Calculated properties

SCAN run on Ba3As2P4N8O6 (P-1, no. 2) (remark: doubtful: it includes the strain energy of another functional's geometry) finished: Ba3P6N8O6–Ba3As6N8O6 mixing energy (P-3 endmembers as reference) = -0.464 meV per atom